WC predicts that MgZnSe2 in Pmc21 has a hole effective mass mh* harmonically averaged over directions of 0.354 m₀.
HSE06 gives CoZrSi in P2₁/m, monoclinic (remark: doubtful: it includes the strain energy of another functional's geometry) a formation enthalpy of -0.7 eV atom⁻¹.
PET-OMat-S (machine-learned potential) predicts that CuRhSe₄ in P2/m, monoclinic has an isotropic shear modulus μ (Hill approximation) of 28.80 GPa, a Young's modulus (Voigt–Reuss–Hill average) of 71.40 GPa, a Poisson's ratio from the Hill-averaged bulk and shear moduli of 0.240, a longitudinal wave velocity of the polycrystalline aggregate of 3.615 km/s, a polycrystalline transverse sound velocity of 2.115 km/s and a Debye characteristic temperature from elastic data of 254.2 K.
r2SCAN gives Ni6Zn2Ge in P-62m a calculated VBM–CBM gap of 0.0 eV.
HISS predicts that GaNi₄Sc in F4̄3m, cubic has a D(E) averaged from about 0.4 eV below to about 0.4 eV above EF of 0.471 states/eV per atom.
TM gives the (110) facet of PtCaH₄ in Immm, orthorhombic (12.0 Å thick layer) (remark: doubtful: it includes the strain energy of another functional's geometry) a surface energy per unit area of 0.5 J/m².
PBEsol gives ordered Cd₀.₆Zn₀.₄Se₀.₂Te₀.₈ in Cm, monoclinic an average electron effective mass of 0.06 m₀.
PET-OMat-S (machine-learned potential) predicts that a cadmium substitutional on zinc in Zn₃BeS₄ in P4̄3m, cubic (site fraction 1/12) has an energy of substitution of 0.6 eV.
SCAN0 gives a neutral zinc-on-hafnium antisite in HfZnN₂ in I4̄2d, tetragonal (32 atoms/cell) a calculated widest DOS gap near the Fermi level EF of 2.251 eV, a total spin magnetic moment of the cell of 2 μ_B and a highest spin moment of any atom of 0.328 μ_B.
EAM (force field) gives the (101̄0) facet of WTa₂ in P3̄m1, trigonal (7.9 Å thick layer) a surface energy per unit area of 2.6 J/m².
PBEsol predicts that Sr₂SnO₄ (distrontium stannate) in Fddd, orthorhombic has a volume of 17 Å^3/atom.
r2SCAN+D3(BJ) predicts that an atomically thin sheet of ZrGeSeTe₃ in Cmc2₁, orthorhombic (2 monolayers) has an ionization potential of 4.9 eV.